First-principles data

## PtInTe (space group Pbca, No. 61)
r2SCAN+rVV10 results
formation energy from the elements: -0.54 eV/atom

## CdZn2TeIBr3 (space group P3m1, No. 156)
r2SCAN meta-GGA results
formation energy from the elements: -0.73 eV/atom